Simulation summary

[r²SCAN] cubic Ru (ruthenium) [Fm-3m, #225], [100] compression with full transverse and shear relaxation (remark: run without spin, though a magnetic state lies lower at the highest stress; past the first instability in r2SCAN): Ru–Ru distance for the most elongated neighbor pair under 10% compressive strain = 2.779 angstrom, Ru–Ru distance for the most elongated neighbor pair under 12% compressive strain = 2.807 angstrom, Ru–Ru distance for the most elongated neighbor pair under 14% compressive strain = 2.843 angstrom, Ru–Ru distance for the most elongated neighbor pair under 14.5% compressive strain = 2.854 angstrom, Ru–Ru distance for the most elongated neighbor pair under 15% compressive strain = 2.863 angstrom, Ru–Ru distance for the most elongated neighbor pair under 15.5% compressive strain = 2.873 angstrom